Simulation summary

## Mg₂NiO₂(BO₃) (space group Pbam, orthorhombic), j: 0.45, double counting: following, kelvin: 600
PBEsol+DMFT at 600 K with J = 0.45 eV results
magnetic ions' share of the states at the poorer edge of the gap by DMFT, taken as 0 if there is no gap or a wide band sets it: 54 %

## PbMnO2 (space group Pnma), double counting: following, kelvin: 600
PBEsol+DMFT at 600 K results
magnetic ions' share of the states at the poorer edge of the gap by DMFT, taken as 0 if there is no gap or a wide band sets it: 1 %
mean lasting moment of the Mn atoms by DMFT: 4.8 μB

## Mg₃MnO₄ (space group Pm-3m, cubic), double counting: following, kelvin: 600
PBEsol+DMFT at 600 K results
magnetic ions' share of the states at the poorer edge of the gap by DMFT, taken as 0 if there is no gap or a wide band sets it: 0.0 %

## ThFe₂Ge₂ (space group I4/mmm, tetragonal), double counting: fixed, kelvin: 600
PBEsol+DMFT at 600 K with a fixed double counting results
magnetic ions' share of the states at the poorer edge of the gap by DMFT, taken as 0 if there is no gap or a wide band sets it: 0.0 %

## Ni₃Fe₃O₈ (space group R-3m, rhombohedral), double counting: fixed, kelvin: 1200
PBEsol+DMFT at 1200 K with a fixed double counting results
magnetic ions' share of the states at the poorer edge of the gap by DMFT, taken as 0 if there is no gap or a wide band sets it: 0.0 %

## Na₂MnRuO₄ (space group C2/m, monoclinic), double counting: following, kelvin: 1200
PBEsol+DMFT at 1200 K results
magnetic ions' share of the states at the poorer edge of the gap by DMFT, taken as 0 if there is no gap or a wide band sets it: 76 %

## CaMnSi2O6 (space group C2/c), double counting: following, kelvin: 600
PBEsol+DMFT at 600 K results
magnetic ions' share of the states at the poorer edge of the gap by DMFT, taken as 0 if there is no gap or a wide band sets it: 0.0 %
mean lasting moment of the Mn atoms by DMFT: 4.9 μB

## ZnAl₄TcS₈ (space group Pmn2₁, orthorhombic), u: 6.0, double counting: following, kelvin: 600
PBEsol+DMFT at 600 K with U = 6 eV results
magnetic ions' share of the states at the poorer edge of the gap by DMFT, taken as 0 if there is no gap or a wide band sets it: 78 %

## Fe7Sn (space group Im-3m), double counting: fixed, kelvin: 1200
PBEsol+DMFT at 1200 K with a fixed double counting results
magnetic ions' share of the states at the poorer edge of the gap by DMFT, taken as 0 if there is no gap or a wide band sets it: 0.0 %

## Tl₂FeSe₂ (space group C2/m, monoclinic), double counting: following, kelvin: 600
PBEsol+DMFT at 600 K results
magnetic ions' share of the states at the poorer edge of the gap by DMFT, taken as 0 if there is no gap or a wide band sets it: 0.0 %

## cobaltous oxide (CoO) (space group Pm-3n, cubic), double counting: following, kelvin: 600
PBEsol+DMFT at 600 K results
magnetic ions' share of the states at the poorer edge of the gap by DMFT, taken as 0 if there is no gap or a wide band sets it: 0.0 %
mean lasting moment of the Co atoms by DMFT: 2.9 μB

## MnAlF₅ (space group Cmcm, orthorhombic), double counting: following, kelvin: 600
PBEsol+DMFT at 600 K results
magnetic ions' share of the states at the poorer edge of the gap by DMFT, taken as 0 if there is no gap or a wide band sets it: 79 %
mean lasting moment of the Mn atoms by DMFT: 4.9 μB

## infinite-layer SrFeO₂, double counting: following, kelvin: 600
PBEsol+DMFT at 600 K results
magnetic ions' share of the states at the poorer edge of the gap by DMFT, taken as 0 if there is no gap or a wide band sets it: 0.0 %

## full-Heusler Co₂TiSi, double counting: fixed, kelvin: 600
PBEsol+DMFT at 600 K with a fixed double counting results
magnetic ions' share of the states at the poorer edge of the gap by DMFT, taken as 0 if there is no gap or a wide band sets it: 0.0 %

## KVCl3 (space group P63/mmc)
PBEsol+DMFT at 600 K results
magnetic ions' share of the states at the poorer edge of the gap by DMFT, taken as 0 if there is no gap or a wide band sets it: 87 %

## VMnFeAl (space group F-43m), double counting: fixed, kelvin: 600
PBEsol+DMFT at 600 K with a fixed double counting results
magnetic ions' share of the states at the poorer edge of the gap by DMFT, taken as 0 if there is no gap or a wide band sets it: 0.0 %

## Sr₂CuTiO₅ (space group P4/mmm, tetragonal), double counting: following, kelvin: 600
PBEsol+DMFT at 600 K results
magnetic ions' share of the states at the poorer edge of the gap by DMFT, taken as 0 if there is no gap or a wide band sets it: 18 %

## ScFe₆Ga₆ (space group Immm, orthorhombic), double counting: fixed, kelvin: 600
PBEsol+DMFT at 600 K with a fixed double counting results
magnetic ions' share of the states at the poorer edge of the gap by DMFT, taken as 0 if there is no gap or a wide band sets it: 0.0 %

## rhombohedral ferric fluoride (space group R-3c, rhombohedral), double counting: following, kelvin: 600
PBEsol+DMFT at 600 K results
magnetic ions' share of the states at the poorer edge of the gap by DMFT, taken as 0 if there is no gap or a wide band sets it: 54 %

## MnCr₂Se₄ (space group Fd-3m, cubic), double counting: following, kelvin: 600
PBEsol+DMFT at 600 K results
magnetic ions' share of the states at the poorer edge of the gap by DMFT, taken as 0 if there is no gap or a wide band sets it: 19 %